crystal, space group, system, method, remark, isotropic part of the ¹⁸⁹Os hyperfine tensor [MHz]
monoclinic O2Zr, -, "point defect Os_Zr, charge +2, spin 1, about C1 symmetry, nucleus: Os with 7 O at 1.88 to 2.10 Å, part of the defect and with the most spin", HSE06, "transition-metal guests' couplings missed their lab check; much of the isotropic part may be the PAW potential's error; the PAW potential made test molecules' isotropic parts too large; the orbital term is left out, and may be large; the isotropic part lacks core polarization; in a test radical the isotropic part was over 25% off the all-electron value", -307
monoclinic GaInO4Zn, #10, "point defect Os_Ga, Ga and Zn ordered in rows, charge 0, spin 3/2, about Cs symmetry, nucleus: Os with 5 O at 1.95 to 2.22 Å, part of the defect and with the most spin", HSE06, "transition-metal guests' couplings missed their lab check; much of the isotropic part may be the PAW potential's error; the PAW potential made test molecules' isotropic parts too large; the orbital term is left out, and may be large; the isotropic part lacks core polarization; in a test radical the isotropic part was over 25% off the all-electron value", -3.78